DFT results

Crystal	Case	Theory	Remark	Result
clean InP(110)	reaction InMe3 → InMe2* + Me* (dissociative adsorption), surface cell area 1.47 nm²	r2SCAN+rVV10	not checked against measurements	adsorption energy before reaction (negative if bound) -1.42 eV; reaction energy (from the separated reactants to the product) -1.53 eV; reaction energy (from the separated reactants to the product, at the best site found) -1.72 eV
β-Si3N4(0001) with 6.0 NH2 and 6.0 NH per nm²	etch step (*N)2(*NH)Si(CF3) + HF(g) → (*N)2(*NH)SiF + CHF3(g) (HF replacing CF3), 1.50 nm² cell	r2SCAN+rVV10	not checked against measurements	adsorption energy before reaction (negative if bound) -0.77 eV; reaction energy (from the separated reactants to the separated products) -1.75 eV; reaction energy (from the separated reactants to the adsorbed products, before desorption) -2.07 eV; desorption energy of the gaseous product 0.33 eV
TiN(111), with a full layer of NH in the places of the next N	reaction N-H* + ZrCl4 → N-ZrCl3* + HCl (first ligand exchange), surface cell area 0.93 nm²	rev-vdW-DF2//r2SCAN+rVV10	not checked against measurements	adsorption energy before reaction (negative if bound) -1.43 eV; reaction energy (from the separated reactants to the separated products) -1.02 eV; reaction energy (from the separated reactants to the adsorbed products, before desorption) -1.42 eV; desorption energy of the gaseous product 0.40 eV
mixed OH/H termination of Si0.5Ge0.5(100), with OH on the dimer Si and H on the dimer Ge, on alternate sides of the row	etch step (*GeH)(*Si)2Si(OH) + HCl(g) → (*Si)2SiCl(OH) + *GeH2 (HCl breaking the Si-Ge dimer bond), before the step the site Si has bonds of 1.66 (to O), 2.35 and 2.37 (to Si) and 2.47 Å (to Ge), 1.22 nm² slab cell	HSE06-D3(BJ)//r2SCAN+rVV10	not checked against measurements; one random arrangement of the alloy	adsorption energy before reaction (negative if bound) -0.50 eV; reaction energy (from the separated reactants to the product) -1.08 eV